Computed values

When an In atom (bonded to 5 O at 2.06 to 2.16 Å) in amorphous indium gallium zinc oxide with an atomic ratio of In:Ga:Zn = 3:2:1 (defect-free quenched configuration #6) is calculated with DFT-r2SCAN (remark: such values missed their lab check, which had only other elements; a learned potential made the glass), the ¹¹⁵In quadrupolar coupling constant C_Q is 166 MHz and the electric field gradient asymmetry parameter is 0.79.
When C-on-Si substitution near the SiO2/4H-SiC interface in polar-face model 3 (SiO2 on Si-face 4H-SiC(0001), interface 1, 5.8 Å deep in the 4H-SiC, site with 4 C neighbours) is calculated with DFT-HSE06 (remark: one site in one model; shallow levels aren't counted), the thermodynamically stable charge state over the entire 4H-SiC band gap is 0.00 e.
When the reactant complex of the gas-phase ligand exchange MoHCp(CO)3 + Al(CH3)3 → Mo(CH3)Cp(CO)3 + AlH(CH3)2 (spin-zero state) is calculated with PBE0-D3(BJ)//ωB97X-D3(BJ) (remark: not checked against measurements), the H_rel (298 K, separated reactants as zero) is -37.8 kJ mol⁻¹.
We ran r2SCAN+rVV10 on rev-vdW-DF2 geometries on an ordered monolayer of the thiol C12H10S (R-SH → RS* + ½ H2, R = biphenyl-4-yl) on pristine (0001) facet of Co (2-molecule cell, 4.76 molecules/nm²) (remark: not checked against measurements) and found that its energy change per molecule on reaction of the gas with the uncoated surface (negative if energy is released) is -2.36 eV and its bare-surface work function Φ_0 is 5.11 eV.